BEEF-vdW run on Be4FeSi [F-43m] finished: CBM effective mass = 0.27 mₑ
HSE06 hybrid DFT run on Br2IK [R-3m] finished: CBM effective mass = 0.67 mₑ
r2SCAN meta-GGA run on Cu3PbPd4 [I4/mmm], lattice fixed to that of Pd4Cu3Ge finished: density of electronic states g(E) within roughly 0.2 eV on either side of the Fermi level = 0.282 states/eV per atom
PET-OMAD-S (machine-learned potential) run on Mg3Pd2Zn [Cmmm] finished: arithmetic mean of the Voigt and Reuss shear moduli = 26.29 GPa, Young's modulus E in the Hill approximation = 71.30 GPa, polycrystalline Poisson's ratio ν (Hill average) = 0.356, longitudinal wave speed cL in a polycrystal = 4.396 km s⁻¹, transverse elastic wave velocity in the polycrystal = 2.080 km s⁻¹, Debye characteristic temperature from elastic data = 276.6 K
r2SCAN+D4 run on InGa3Al3As7 [R3m], -0.75% biaxial strain in the (0001) plane finished: V/N = 23.1 Å³ per atom
MGGAC run on Fe5PtCoNi3 [P4mm], +1.6% biaxial strain in the (001) plane finished: net magnetic moment μ = 1.92 μB/atom
MN12-SX run on CsGaTe2 [Ama2], shear strain of +0.75% between the [100] and [001] directions finished: calculated E_gap = 1.96 eV
GGA-PBEsol run on Fe3V [I4/mmm] (remark: doubtful) finished: ΔHf = -0.04 eV atom⁻¹
Hartree-Fock run on Li2CuSbS4 [Pc], +2% biaxial strain in the (001) plane finished: calculated smallest valence-to-conduction band gap at the same k-point = 8.913 eV
PET-OMAD-S (machine-learned potential) run on Ag2MgSe4Sn [I-42m], +1.5% (110) biaxial strain, out-of-plane dimension fixed finished: energy difference ΔE with respect to the unstrained lattice = 4.061 meV/atom, mean biaxial stress (tension positive) = 1.558 GPa
optPBE-vdW run on BiSe3Si [R-3] finished: CBM effective mass = 0.16 mₑ
M06-2X run on RbBrF [I4/mmm], on the lattice of RbClF finished: calculated smallest valence-to-conduction band gap at the same k-point = 6.729 eV
SevenNet-l3i5 (machine-learned potential) run on Ge3Si3Sn2 [Amm2] finished: Debye characteristic temperature from elastic data = 275.4 K
SevenNet-0 (machine-learned potential) run on CdH6Sr2 [P-3m1] finished: C44 = 24.68 GPa, polycrystalline Poisson's ratio ν (Hill average) = 0.287, longitudinal wave speed cL in a polycrystal = 4.023 km s⁻¹, transverse elastic wave velocity in the polycrystal = 2.198 km s⁻¹, Debye characteristic temperature from elastic data = 313.7 K
vdW-DF-C09 run on AlNi6Tl3Y2 [C2/m], +3% (100) biaxial strain, out-of-plane dimension fixed finished: density of electronic states g(E) within roughly 0.4 eV on either side of the Fermi level = 0.934 states/eV per atom
DFT-LDA run on InTeCl [C2/m] (remark: doubtful: it includes the strain energy of another functional's geometry) finished: ΔHf = -0.76 eV atom⁻¹